{"compound": "interstitial F in a TiN(001)/m-HfO2(010)/TiN(001) stack with an excess of 3.7 O per nm²", "system": "inside the monoclinic HfO2 film, 10.7 Å off the outer plane of electrode atoms at interface no. 1, 9.4×10¹³ defects per square centimeter", "method": "r²SCAN", "remark": "one site in one model", "defect charge state q at the Fermi level of the electrode [e]": -1, "defect-induced gain in Bader electrons of the electrode": -0.44, "Bader partial charge of F [e]": -0.81, "d_min of the F atom (bond to Hf) [angstrom]": 2.18}
{"compound": "interstitial H in a stack of monoclinic HfO2(010) between Mo(110) electrodes with 5.6 more O per nm²", "system": "inside the monoclinic HfO2 film, 7.8 Å off the outer plane of electrode atoms at interface no. 1, 9.4×10¹³ defects per square centimeter", "method": "HSE06", "remark": "one site in one model; another charge is nearly as low", "defect charge state q at the Fermi level of the electrode [e]": 1, "defect-induced gain in Bader electrons of the electrode": 0.38, "d_min of the H atom (bond to O) [angstrom]": 0.980, "Bader partial charge of H [e]": 0.61}
{"compound": "Al-for-Zr substitution in a monoclinic ZrO2(010) stack with TiN(001) electrodes on both sides and 5.5 extra O per nm²", "system": "distance to the outermost electrode plane 5.9 Å, interface 1, in ZrO2 (monoclinic), coordination 7 O, sheet density 9.2×10¹³ cm⁻²", "method": "LAK", "remark": "one site in one model", "defect charge state q at the Fermi level of the electrode [e]": -1, "defect-induced gain in Bader electrons of the electrode": -0.38, "Bader partial charge of Al [e]": 2.60}
{"compound": "La substituting for Al in a stack of amorphous Al2O3 sandwiched between TaN(001) electrodes, with 4.8 nm⁻² of excess O", "system": "in amorphous Al2O3, 8.6 Å from the outermost electrode layer at interface 2, site with 4 O nearest neighbours, areal density 8.0×10¹³ cm⁻²", "method": "HSE06", "remark": "one site in one model; the defect moves or rebonds away from this site", "defect charge state q at the Fermi level of the electrode [e]": 0.00, "defect-induced gain in Bader electrons of the electrode": 0.02, "d_min of the La atom (bond to O) [angstrom]": 2.21, "Bader partial charge of La [e]": 2.18}